Computed values

Crystal, Space group, Case, Functional, a-axis lattice constant [angstrom], b [angstrom], Cell parameter along the c axis [angstrom], ρ_calc [g/cc], ⟨d_NN⟩ [angstrom], Shortest Cd nearest-neighbour distance [angstrom]
Cu2CdSiS2Se2, Fmm2, at 0.5 GPa, HSE06, 7.880, 7.952, 10.66, 4.869, 2.278, 2.583